With r2SCAN+SOC, we obtain for a (001) slab of Pd4Cu3In2 (space group C2/m) (15.9 Å slab) (remark: doubtful: it includes the strain energy of another functional's geometry) a surface energy of 1.48 J/m².
Calculations on the (110) surface of Cs2Ga2As2O (space group C2/m) (3.8 Å film) with r2SCAN+D4 yield a surface energy of 0.34 J/m².
Calculations on a (100) slab of Ni5Ga2Si (space group I4/mmm) (7.3 Å slab) with SevenNet-0 (machine-learned potential) yield a surface energy of 1.33 J/m².
With MS1, we obtain for a (101) slab of Sc4ZrRu5 (space group P4/mmm) (12.5 Å slab) (remark: doubtful: it includes the strain energy of another functional's geometry) a surface energy of 2.43 J/m².
With MACE-MPA-0 (machine-learned potential), we obtain for a (110) slab of ZrNb4Mn5 (space group P4/mmm) (8.6 Å slab) a surface energy of 1.91 J/m².
Calculations on a (010) slab of CdSiPAs (space group Cc) (8.1 Å slab) with DFT-PBEsol yield a surface energy of 0.71 J/m².
Calculations on a (110) slab of Au8Ag (space group I4/mmm) (12.2 Å slab) with DFT (LDA) (remark: doubtful: it includes the strain energy of another functional's geometry) yield a surface energy of 1.58 J/m².
With DFT (LDA), we obtain for a (10-10) slab of Nb2Ru (space group P-3m1) (15.6 Å slab) (remark: doubtful: it includes the strain energy of another functional's geometry) a surface energy of 2.88 J/m².
Calculations on a (001) slab of Pt2Pd2Sn (space group C2/m) (13.3 Å slab) with PET-OMat-S (machine-learned potential) yield a surface energy of 1.62 J/m².
Calculations on a (110) slab of NaCl-type SnAs (4.0 Å slab) with DFT-r2SCAN yield a surface energy of 0.40 J/m².
With DFT-HSE06, we obtain for a (001) slab of TiV3 (space group Cmcm) (8.4 Å slab) (remark: doubtful: it includes the strain energy of another functional's geometry) a surface energy of 2.25 J/m².
Calculations on a (001) slab of Cu2RhSe4 (space group P2/m) (5.7 Å slab) with DFT-PBEsol yield a surface energy of 0.62 J/m².
Calculations on a (11-20) slab of CaLaPd2As2 (space group P-3m1) (8.6 Å slab) with PET-OMat-S (machine-learned potential) yield a surface energy of 1.03 J/m².
With HISS, we obtain for a (100) slab of Ru4NiSi5 (space group C2/m) (11.7 Å slab) (remark: doubtful: it includes the strain energy of another functional's geometry) a surface energy of 1.70 J/m².
With DFT-PBEsol, we obtain for the (100) surface of MnCoZn2 (space group I4/mmm) (5.5 Å film) a surface energy of 1.85 J/m².
Calculations on a (110) slab of CaHf4Zn5 (space group P4/mmm) (4.7 Å slab) with HSEsol (remark: doubtful: it includes the strain energy of another functional's geometry) yield a surface energy of 1.69 J/m².